Q: What does PBEsol at r2SCAN's lattice give for a complex of an interstitial N atom and a substitutional Sn atom in Si (charge -1, Cs symmetry, local vibrational mode: the highest of 3)?
A: The ω_harm (64-site cell, 1 k-point) is 905 cm-1.

Q: What does r2SCAN+rVV10 give for the band of the O-C stretch of CH3 bonded to O (3 modes per cell) at the reacting site after the step N-H* + Hf(OMe)4 → N-Hf(OMe)3* + MeOH on (0001)-oriented β-Si3N4 with 6.0 NH2 and 6.0 NH surface species per nm² (1.5 nm² cell) (remark: such values missed their lab check in r2SCAN+rVV10; the product may have lower forms)?
A: The intensity-weighted mean harmonic frequency is 1118 cm-1.

Task: estimate the PBEsol at r2SCAN's lattice result for a complex of a C substitutional on Si and a B substitutional on Si in low quartz (SiO2) (charge 0, C1 symmetry, local vibrational mode: the 2nd highest of 6) (remark: its lab check passed, but had no case like this).
Answer: vibrational frequency in the harmonic approximation 1351 cm-1